Simulation summary

aqueous [Zr(CO3)(OH)2(H2O)3], pentagonal bipyramidal, singlet, ligand bound by 2 O; ligand, in any protonation state: carbonate; B3LYP-D4/C-PCM with no outer waters; shortest Zr–O(ligand) bond length 2.179 Å; longest bond length from Zr to the ligand's O 2.185 Å; minimum Zr–OH bond distance 1.987 Å; longest Zr–O(hydroxide) bond length 2.022 Å; distance from Zr to the nearest coordinated water oxygen 2.327 Å; longest Zr–O(H2O) bond 2.335 Å